formula & symmetry & case & theory & CBM depth below vacuum [eV] & expt. \\
\hline
ordered AlP$_{0.5}$As$_{0.5}$(11-20) surface & P3m1, trigonal & 9.9 Å thick film & PBE & 3.9 & - \\
cubic GaAs(110) surface & - & 8.2 Å thick film & PBEsol+D3(BJ)+SOC & 4.0 & electron affinity 4.07 eV (single crystal, (110) face, photoelectric threshold minus gap) \\
β-GaN(110) surface & - & 11.3 Å thick film & PBE & 4.1 & GaN (wurtzite, P63mc): electron affinity 4.1 eV (298 K) \\
β-Ge$_{3}$N$_{4}$(0001) surface & P6$_{3}$/m, hexagonal & 4.6 Å thick film & PBE & 5.4 & - \\